| Crystal | Method | Remark | AF thermal conductivity at 300 K [W/m-K] | Thermal diffusivity (300 K) [mm²/s] |
|---|---|---|---|---|
| amorphous Si91O9 at 2.335 g/cm³ | r2SCAN+rVV10 | a learned potential made the glass; this method failed its lab check; its conductivities tend to be low | 0.752 | 0.442 |
| amorphous Al56Ti29Sc15 oxide | r2SCAN+rVV10 | a learned potential made the glass; this method failed its lab check; its conductivities tend to be low | 1.33 | 0.523 |
| a-C₅₄Si₄₆ (ρ = 2.572 g/cm³) | r2SCAN+rVV10 | a learned potential made the glass; the glass is under strong stress; this method failed its lab check; its conductivities tend to be low | 1.31 | 0.652 |
| amorphous 72.6TiO₂-19.7La₂O₃-7.6Al₂O₃ (mol%) | r2SCAN+rVV10 | a learned potential made the glass; this method failed its lab check; its conductivities tend to be low | 0.912 | 0.378 |
| amorphous 39SnO₂-35.2GeO₂-13.8In₂O₃-11.9Ga₂O₃ (mol%) | r2SCAN+rVV10 | a learned potential made the glass; this method failed its lab check; its conductivities tend to be low | 0.728 | 0.303 |
| amorphous 52.9ZrO₂-41.3TiO₂-5.8La₂O₃ (mol%) | r2SCAN+rVV10 | a learned potential made the glass; this method failed its lab check; its conductivities tend to be low | 0.989 | 0.396 |
| amorphous 21.2Al₂O₃-42.4HfO₂-36.4ZrO₂ (mol%) | r2SCAN+rVV10 | a learned potential made the glass; this method failed its lab check; its conductivities tend to be low | 0.916 | 0.366 |
| amorphous 70.7HfO₂-12.2Y₂O₃-9.8Nb₂O₅-7.3ZrO₂ (mol%) | r2SCAN+rVV10 | a learned potential made the glass; this method failed its lab check; its conductivities tend to be low | 0.866 | 0.344 |
| amorphous 50.9Ta₂O₅-27.7Ga₂O₃-21.4HfO₂ (mol%) | r2SCAN+rVV10 | a learned potential made the glass; this method failed its lab check; its conductivities tend to be low | 0.685 | 0.297 |
| a-Sb₃₇S₆₃ | r2SCAN+rVV10 | a learned potential made the glass; this method failed its lab check; its conductivities tend to be low | 0.208 | 0.147 |
| a-Si₉C₅₄H₃₇ (ρ = 2.378 g/cm³) | r2SCAN+rVV10 | a learned potential made the glass; the glass is under strong stress; this method failed its lab check; its conductivities tend to be low | 1.11 | 0.546 |
| amorphous Hf91Te9 oxide | r2SCAN+rVV10 | a learned potential made the glass; this method failed its lab check; its conductivities tend to be low | 0.795 | 0.322 |
| amorphous Ga24Sb18Se58 | r2SCAN+rVV10 | a learned potential made the glass; this method failed its lab check; its conductivities tend to be low | 0.185 | 0.133 |
| amorphous 32.6Ga₂O₃-39.4SnO₂-18.9In₂O₃-9.1WO₃ (mol%) | r2SCAN+rVV10 | a learned potential made the glass; this method failed its lab check; its conductivities tend to be low | 0.772 | 0.314 |
| amorphous 69ZnO-26HfO₂-5SiO₂ (mol%) | r2SCAN+rVV10 | a learned potential made the glass; this method failed its lab check; its conductivities tend to be low | 0.733 | 0.281 |
| a-Si₀.₇Al₀.₁₆Zr₀.₁₄ON₀.₆₁₃ | r2SCAN+rVV10 | a learned potential made the glass; this method failed its lab check; its conductivities tend to be low | 0.971 | 0.475 |